First-principles data

| Compound | Symmetry | System | Theory | Remark | CBM effective mass [m₀] |
|---|---|---|---|---|---|
| YGa<sub>2</sub>AlN<sub>4</sub> | P-42m | - | DFT-PBE | - | 0.20 |
| Rb<sub>3</sub>Cl<sub>2</sub>Br | P-6m2 | - | DFT-PBE | - | 0.42 |
| BaSrTiSnO<sub>6</sub> | F-43m | lattice fixed to that of BaSrZrSnO<sub>6</sub> | DFT-PBE | - | 0.43 |
| ScAlN2 | P4/mmm | +1.5% biaxial strain in the (100) plane | DFT-r2SCAN | - | 0.29 |
| Mg<sub>5</sub>ZnO<sub>6</sub> | P31m | - | DFT-PBE | - | 0.33 |
| InAlN2 | Cm | -1.5% uniaxial strain along [100] | DFT (LDA) | - | 0.19 |
| BaSrTi2O6 | P4/mmm | - | DFT-r2SCAN | - | 0.59 |
| HfSnS<sub>4</sub> | P-3m1 | - | rev-vdW-DF2 | - | 0.45 |
| MgP2SnS6 | - | sheet | DFT (LDA) | - | 0.72 |
| Mg<sub>5</sub>Zn<sub>2</sub>O<sub>7</sub> | C2/m | - | optB86b-vdW | - | 0.32 |
| SbSI | Pnma | - | PBE+D3(BJ) | - | 0.33 |
| RuFe3C4 | R3 | - | DFT (LDA) | doubtful: the gap is so narrow that the bands may be inverted | 1.26 |